r2SCAN+rVV10 predicts that CsSiF$_5$ (10$\bar{1}$7) (R3m, rhombohedral) has a surface energy σ of 0.14 J/m^2. HSE06 predicts that Ca$_5$Ta$_4$O$_{15}$ (P$\bar{3}$c1, trigonal) has a calculated minimum direct band gap of 4.94 eV, a crystallographic density D$_x$ of 6.38 g/cm³ and an energy relative to the most stable decomposition products of 61 meV atom⁻¹. PBEsol gives B20 CrGe (P2$_1$3, cubic) a crystallographic density D$_x$ of 7.97 g/cm³, an energy relative to the most stable decomposition products of 65 meV atom⁻¹ and a density of states at the Fermi level of 0.97 per eV per atom. r²SCAN predicts that SrAl$_2$Te$_4$ (I422, tetragonal) has a net magnetic moment μ of 0.00 Bohr magnetons per atom. HSE06 predicts that MgCdAlSi$_2$N$_5$ (P2$_1$, monoclinic) has an E$_{form}$ of -1.02 eV atom⁻¹. r²SCAN gives TaNbInC (P-3m1) a volume of 16.0 A^3/atom. r2SCAN+rVV10 predicts that Cs$_4$MgAl$_6$F$_{24}$ (R$\bar{3}$m, rhombohedral) has a volume of 14.3 A^3/atom. r²SCAN predicts that NaCo4GeO10 (C2/m) has a shear modulus μ of 35 GPa and a tensile modulus of 89 GPa. r²SCAN predicts that Lu$_4$Pd$_3$ (110) (I4/mmm, tetragonal) has a surface energy σ of 1.15 J/m^2. r²SCAN predicts that BaTi$_3$O$_7$ (11$\bar{2}$) (C2/c, monoclinic) has a surface energy σ of 0.93 J/m^2. r²SCAN predicts that MnRhB$_2$ (001) (P2$_1$/c, monoclinic) has a WF of 4.98 eV. r2SCAN+rVV10 gives K$_2$Na$_4$RaBa$_2$O$_6$ (P$\bar{3}$m1, trigonal) a volume of 18.4 A^3/atom.